Computed values

ordered BaZr0.75Ti0.25O3 (I4mm) | HSE (remark: without LO-TO splitting) | top zone-centre optical mode 803 cm-1
In7SnO12 (R-3) | r²SCAN | shear modulus 59 GPa | modulus of elasticity 157 GPa
Ag3Mn (P4/mmm) | r²SCAN | incompressibility 100 GPa
zinc rhodium oxide spinel, (211) face | r²SCAN (remark: may be polar) | surface formation energy 1.90 J/m^2
potassium cuprate(III) (KCuO2) (Pmmm) | r2SCAN+U | formation energy from the elements -1.11 eV per atom
YbBO3 (C2/c), (010) surface | r²SCAN | surface formation energy 0.90 J/m^2
GaMg2LiTe4 (I-42m) | r²SCAN | shear modulus 14 GPa | modulus of elasticity 36 GPa
Tc2ScSiC (Cmcm), (130) face | r²SCAN | vacuum work function 4.06 eV
RuYSi3 (I4mm), spin-orbit: if heavy | isotropic Eliashberg theory in r2SCAN | Tc (isotropic Migdal–Eliashberg) 3.4 K
3C-silicon carbide | PBEsol, with HSE06's band energies (remark: not converged) | hole transport lifetime τtr 72 fs | hole mobility along the highest-mobility axis (full matrix elements) 170 cm² V⁻¹ s⁻¹ | weighted hole mobility μ(m*_DOS/me)^(3/2) 810 cm² V⁻¹ s⁻¹ | ambipolar mobility μa 318 cm² V⁻¹ s⁻¹
Ba6Gd2Te3O18 (P-3) | r²SCAN | shear modulus 52 GPa | modulus of elasticity 133 GPa
GaZn4Ag3 (P-6m2) | r²SCAN | formation energy from the elements 0.00 eV per atom